Crystal, Space group, System, Theory, Remark, Surface energy [J/m²]
orthorhombic BaSr₂UN₄(101), "Fmm2, no. 42", -, DFT (r2SCAN), may be polar, 0.8
trigonal Y₃C₂(0001), "P-3m1, no. 164", -, r²SCAN+rVV10, -, 0.7
monoclinic Ho₂Re₂C₃(20-1), "C2/m, no. 12", -, DFT-PBEsol, -, 2.3
Tb5AgTl4, P4/mmm, (215) surface, DFT (r2SCAN), -, 1.0
ordered inverse spinel zinc orthotitanate(103), -, -, r²SCAN+rVV10, -, 1.5
rhombohedral KSmS₂(10-14), "R-3m, no. 166", -, r²SCAN+rVV10, -, 0.5
orthorhombic Ag₂CdSiS₄(010), "Pmn2₁, no. 31", -, r²SCAN+rVV10, -, 0.3
tetragonal NbCuSi(112), "P4/nmm, no. 129", -, DFT (r2SCAN), -, 2.3
tetragonal Rh₃Cu(112), "I4/mmm, no. 139", -, DFT (r2SCAN), -, 2.0
orthorhombic Ca₂AlPN₄(012), "Pmmn, no. 59", -, DFT (r2SCAN), -, 1.2
pyrochlore samarium dititanate(331), -, -, DFT (r2SCAN), -, 1.2
cubic Ta₄Co₂N(110), "Fd-3m, no. 227", -, DFT (r2SCAN), -, 3.0
cubic SnH₆S₂Cl₆(111), "P2₁3, no. 198", -, r²SCAN+rVV10, -, 0.1
Li10BaMg2, Fmmm, (101) surface, DFT (r2SCAN), -, 0.5
orthorhombic As₂S₅ (arsenic pentasulfide), "Fdd2, no. 43", (110) slab, r²SCAN+rVV10, perhaps lowered by a distortion, 0.3
LiBi, P4/mmm, (211) surface, r²SCAN+rVV10, -, 0.6